First-principles data

Within PBEsol on r²SCAN+rVV10 geometries, a short-circuited capacitor of tetragonal P4mm PbZr0.5Ti0.5O3(001) with Rh-terminated RhAl(001) electrodes (16 cation planes thick, ending in (Zr,Ti)O2 below and PbO above, ordered alloy, CsCl-type RhAl strained to fit the film, abrupt single-domain model) (remark: not checked against measurements; the electrode is strained by up to 5.2%; a band edge is near the Fermi level in r2SCAN+rVV10, so carriers may spill into the film) is found to have a difference in average electron barrier height of the two interfaces (polarization up minus down) of 0.43 eV. a shorted metal-ferroelectric-metal structure of Pca2_1 Hf0.5Zr0.5O2(001) with Ta-terminated TaN(111) as top and bottom electrodes (8 cation planes thick, ordered alloy, rock-salt TaN strained to fit the film, abrupt single-domain model, polarization counted from cubic fluorite, with 1/2 O added and 1/2 H added for each outermost cation at its top interface) was studied in TASK on r²SCAN+rVV10 geometries (remark: not checked against measurements; an electrode reconstructed), where its difference in average electron barrier height of the two interfaces (polarization up minus down) equals 0.16 eV.